Simulation summary

r2SCAN predicts that an O atom (bonded to 3 Ga at 1.87 to 1.96 Å) in a-InGaZnO4 (low density, 4.75 g/cc) (defect-free, quenched sample 7) (remark: such values missed their lab check; a learned potential made the glass) has a ¹⁷O C_Q of 5.14 MHz and an EFG tensor asymmetry of 0.14. scalar-relativistic PBE0 gives an isolated neutral Mg–Lu atom pair (lowest electronic state found, head-on collision, by centre-of-mass energy) (remark: not checked against measurements) an apsis of the collision at 1000 eV of 0.533 Å and an apsis of the collision at 3000 eV of 0.3675 Å. HSE06 gives interstitial C (C_i) in GeSi3 in P-4m2, tetragonal (an ordered alloy) (remark: a lower state may be missing; a charge may not be stable; this method missed its lab check) a lower end of the stable charge-state range of -1 e. ωB97M-V//ωB97X-D3(BJ) gives the gas-phase oxidative addition PtCl2(CO)2 + H2O → PtH(OH)Cl2(CO)2 (remark: this method missed its lab check on activation energies) a H(TS) − H(separated reactants) at 298 K on the singlet (S = 0) surface of 268.2 kJ/mol. B2GP-PLYP-D3(BJ)//ωB97X-D3(BJ) gives the gas-phase dissociative electron attachment e⁻ + 1-C4H8 → CH2CHCH2CH2 + H⁻ (parent molecule: 1-butene) (remark: not checked against measurements) a thermodynamic threshold energy at 0 K of 3.69 eV. rev-vdW-DF2 gives the band of the wag of SiH2 bonded to C and Si (mixed with the rock of CH3 bonded to Si; Si-C stretch of CH3 bonded to Si; one mode per cell) at the reacting site after the step SiH3CH3(g) → SiH2CH3* + H* (at an adatom and the nearest rest atom (bare Si and bare Si)) on clean Si(111)-2×2 with adatoms (1.5 nm² cell) (remark: not checked against measurements; the product may have lower forms) an infrared band strength per cell for out-of-plane polarisation of 3.9 km/mol. a collision-limit estimate on ωB97M-V//PBE0-D3(BJ) gives the gas-phase reaction [ZnH(NH2)]2 → 2 ZnH(NH2) (remark: not checked against measurements) a log10 of an upper bound on the high-pressure rate constant in s⁻¹ at 200 °C of 3.9, a log10 of an upper bound on the high-pressure rate constant in s⁻¹ at 300 °C of 6.4 and a log10 of an upper bound on the high-pressure rate constant in s⁻¹ at 400 °C of 8.2. scalar-relativistic CCSD(T) predicts that an isolated neutral La–Os atom pair (lowest electronic state found, classical scattering by the repulsive part of the potential, by centre-of-mass energy) (remark: not checked against measurements) has a momentum transfer cross-section σmt at a collision energy of 100 eV of 5.39 Å² and a momentum transfer cross-section σmt at a collision energy of 300 eV of 3.72 Å². TASK predicts that a C dangling bond (backed by three Si, a C adatom over a second-layer C) with added H near the interface of SiO2 on the polar faces of 4H-SiC (model 2) (0.4 Å into the amorphous SiO2 from interface 1, the Si face, (0001), of 4H-SiC against SiO2) (remark: one site in one model; shallow levels aren't counted; a lower structure may be missing; the defect moves or rebonds away from this site) has a stable charge state q at EF = EV (4H-SiC) of 2 e and a stable charge state for EF at the 4H-SiC conduction band minimum of 0.00 e. HSE06 ΔSCF on r²SCAN+rVV10 geometries gives a surface Ga atom (bonded to 3 N, and to Cl of the adsorbate; 0.1 Å below the adsorbate-free surface's top heavy atom; one of 2 alike) beside the adsorbed product of the step MoO2Cl2 → MoO2Cl* + Cl* on bare GaN(10-10) (coverage 1.01 per nm²) (remark: its lab check passed, but had no case like this; the product may have lower forms) a Ga 2p3/2 binding energy shift relative to the substrate peak of 0.33 eV. PBE0-D3(BJ)//ωB97X-D3(BJ) gives the gas-phase dissociative ionization e⁻ + RhCp(CO)(py) → Rh(CO)(py) + Cp⁺ + 2 e⁻ (py: pyridine) (remark: not checked against measurements; an electronic state is unsure) a thermodynamic threshold energy at 0 K of 11.20 eV. r²SCAN with HSE06 band edges predicts that interstitial Mg (Mg_i) in zinc blende GaAs (with the pure elements as reservoirs) (remark: a lower state may be missing; not checked against measurements) has a midgap formation energy of 1.26 eV and a most stable charge state with the Fermi level at midgap of 2 e.